| Compound | Symmetry | Case | Theory | Result |
|---|---|---|---|---|
| HgZnPt2F12 | P-1 | - | PBEsol0 | theoretical band gap 4.48 eV |
| CoRu$_{4}$ | P-3m1 | - | LDA (VWN) | density of states within about 0.2 eV of the Fermi level 0.933 states/eV per atom; spin polarisation near the Fermi level -10.12 %; largest spin moment on one atom 1.448 μB |
| Sn$_{3}$NbSe$_{8}$ | P-6m2 | uniaxial strain ε = +2.4% along [11-20] | PBE+D3(BJ) | density of states within about 0.4 eV of the Fermi level 0.467 states/eV per atom; energy relative to the unstrained cell -0.109 meV/atom; uniaxial stress, positive in tension 0.749 GPa |
| Nb$_{2}$TaHfN$_{4}$ | P3m1 | - | r2SCAN meta-GGA | density of states within about 0.2 eV of the Fermi level 0.190 states/eV per atom |
| CuFeV4O12 | P-1 | - | DFT-LDA | volume 11.9 Å³/atom |
| HfZrS4 | P-3m1 | -0.8% uniaxial strain along [1-100] | PBE+D3(BJ) | lowest optical phonon at the zone centre (negative if imaginary) 29.77 cm⁻¹; mean electronic relative permittivity 9.710; long-wavelength refractive index (mean over directions) 3.116 |
| Laves phase Bi$_{2}$Cs | - | - | PET-OMat-S (machine-learned potential) | formation energy -0.29 eV/atom |
| Ge$_{2}$Sn | P-3m1 | - | DFT (PBE) | lowest optical phonon at the zone centre (negative if imaginary) 42.12 cm⁻¹ |